Calculated properties

NaBa4Mn2O9 in P321; r²SCAN+U; density of states at the Fermi level: 0.55 per eV per atom
Ba6Sr2Ag in P-6m2, No. 187; r2SCAN; density of states at the Fermi level: 0.76 per eV per atom
BaCa2MgIn4 in R-3m, No. 166; r2SCAN; density of states at the Fermi level: 0.33 per eV per atom
SrMnRuAs2 in I-4m2, No. 119; r2SCAN; density of states at the Fermi level: 0.44 per eV per atom
HfPt5Ge in P4/mmm; r2SCAN; density of states at the Fermi level: 0.12 per eV per atom
Ca2NiRhGe4 in Amm2, No. 38; r2SCAN; density of states at the Fermi level: 0.37 per eV per atom
Au3In2Sb2 in C2/m, No. 12; r2SCAN; density of states at the Fermi level: 0.37 per eV per atom
Y3CuAu2 in P-3m1, No. 164; r2SCAN; density of states at the Fermi level: 0.50 per eV per atom